Calculated properties

According to r2SCAN ΔSCF, a hydroxyl's O at interstitial H (charge +1) in reduced-density amorphous InGaZnO$_4$ (ρ = 4.75 g cm⁻³) (remark: a learned potential made the glass; some sites aren't minima in HSE06; some sites include a lasting rearrangement of the glass) has a scatter (1σ) of the core-level O 1s binding-energy shift (over 32 sites) of 0.32 eV.